Computed values

copper cobalt sulfide (CuCo2S4) (No. 227) by MS2 (remark: doubtful: it includes the strain energy of another functional's geometry) => enthalpy of formation -0.58 eV per atom
Al2NP (No. 156) by MACE-MPA-0 (machine-learned potential) => enthalpy of formation -0.80 eV per atom
GeGaSbTe4 (R3m), sheet, 1 layer by DFT (LDA) (remark: doubtful: it includes the strain energy of another functional's geometry) => enthalpy of formation -0.07 eV per atom
N4Si2Zr (No. 9) by vdW-DF-cx (remark: doubtful: it includes the strain energy of another functional's geometry) => enthalpy of formation -1.40 eV per atom